Computed values

With DFT-r2SCAN, we obtain for tetragonal Zr4AgAu3 (P4mm) a formation energy per atom of -0.5 eV atom⁻¹. With DFT-r2SCAN, we obtain for rhombohedral TmCo12B6 (R-3m) a formation energy per atom of -0.2 eV atom⁻¹. With DFT-r2SCAN, we obtain for ZrNi3Zn9 (C2/m) a formation energy per atom of -0.3 eV atom⁻¹. With DFT-r2SCAN, we obtain for Ta3Ir4Zn (P4/mmm) a formation energy per atom of -0.6 eV atom⁻¹. With DFT-r2SCAN, we obtain for MgMn4S8 (F-43m) a formation energy per atom of -0.9 eV atom⁻¹. With r²SCAN+rVV10, we obtain for Sn2GeTe3 (P-3m1) a formation energy per atom of -0.2 eV atom⁻¹. Calculations on orthorhombic Ba3TaAs3O (Pnma) with r²SCAN+rVV10 yield a formation energy per atom of -1.7 eV atom⁻¹. Calculations on tetragonal MgRh2Sn2 (P4/mbm) with DFT-r2SCAN yield a formation energy per atom of -0.5 eV atom⁻¹. Calculations on monoclinic Co2Ni7Pt2 (C2/m) with DFT-r2SCAN yield a formation energy per atom of 0.0 eV atom⁻¹. Calculations on tetragonal La2TaIr3Si4 (P-4m2) with DFT-r2SCAN yield a formation energy per atom of -0.9 eV atom⁻¹. Calculations on monoclinic Ba2Pd2Sb (C2/c) with r²SCAN+rVV10 yield a formation energy per atom of -0.8 eV atom⁻¹. With DFT-r2SCAN, we obtain for Nb2CoIrGe2 (Pm) a formation energy per atom of -0.6 eV atom⁻¹. With DFT-r2SCAN, we obtain for PtTlH4 (C2/c) a formation energy per atom of 0.0 eV atom⁻¹. Calculations on rhombohedral BaNi2Ir (R-3m) with DFT-r2SCAN yield a formation energy per atom of -0.1 eV atom⁻¹. With r²SCAN+U, we obtain for LaMn3Sc4O12 (Im-3) a formation energy per atom of -3.2 eV atom⁻¹. With DFT-r2SCAN, we obtain for cubic K2ScGaF6 (Fm-3m) a formation energy per atom of -3.2 eV atom⁻¹. Calculations on orthorhombic Ba2(CO3)F2 (Pbcn) with DFT-r2SCAN yield a formation energy per atom of -3.1 eV atom⁻¹. Calculations on tetragonal Sr2Pt3CuSn4 (P-4m2) with DFT-r2SCAN yield a formation energy per atom of -0.7 eV atom⁻¹. With DFT-r2SCAN, we obtain for LaY5Sc2 (Pbam) a formation energy per atom of 0.1 eV atom⁻¹. With DFT-r2SCAN, we obtain for monoclinic Ba4Sr3Ca2 (C2/m) a formation energy per atom of 0.0 eV atom⁻¹. Calculations on tetragonal Ni2Pt9Zn (P4/mmm) with DFT-r2SCAN yield a formation energy per atom of -0.2 eV atom⁻¹. With DFT-r2SCAN, we obtain for triclinic Ni7Pd2As2 (P-1) a formation energy per atom of -0.1 eV atom⁻¹. With r²SCAN+rVV10, we obtain for monoclinic K3Cr2UTe6 (C2/m) a formation energy per atom of -0.9 eV atom⁻¹. Calculations on orthorhombic LaTaON2 (Pmc21) with DFT-r2SCAN yield a formation energy per atom of -2.2 eV atom⁻¹. With r²SCAN+rVV10, we obtain for rhombohedral SrAl2Sb2 (R-3m) a formation energy per atom of -0.6 eV atom⁻¹. Calculations on PdPt6Cu (P4/mmm) with DFT-r2SCAN yield a formation energy per atom of -0.1 eV atom⁻¹. Calculations on RbSrPuCl6 (P-31c) with r²SCAN+rVV10 yield a formation energy per atom of -2.6 eV atom⁻¹. With r²SCAN+rVV10, we obtain for Rb2LiGeI5 (Cmc21) a formation energy per atom of -1.2 eV atom⁻¹. Calculations on tetragonal Mn2NiZnN (P4/mmm) with DFT-r2SCAN yield a formation energy per atom of -0.3 eV atom⁻¹. With DFT-r2SCAN, we obtain for orthorhombic V3Ru4Zn (Pmmm) a formation energy per atom of -0.3 eV atom⁻¹. Calculations on Ni2AuSn (Pmmn) with DFT-r2SCAN yield a formation energy per atom of -0.1 eV atom⁻¹. With DFT-r2SCAN, we obtain for Ce2AcPt4 (Immm) a formation energy per atom of -1.2 eV atom⁻¹.